formula & space group & system & method & electron affinity [eV] \\
\hline
monoclinic Mg4Zn3O7(100) surface & C2/m, #12 & thickness t = 9.5 Å & HSE06@PBE & 2.39 \\